formula & space group & system & theory & electron effective mass [m₀] \\
\hline
NaPSeTe & R3m & - & GGA-PBE & 0.14 \\
AlB$_2$N$_3$ & Fmm2 & - & r²SCAN & 0.64 \\
SnCsClIBr & P4/mmm & -1.2% [100] uniaxial strain & r²SCAN & 0.09 \\
Ti$_2$ZrPb$_3$O$_9$ & P4mm & - & r²SCAN & 1.03 \\